According to GGA-PBEsol, GaCuY2 (Fm-3m) has a bulk modulus of 75 GPa.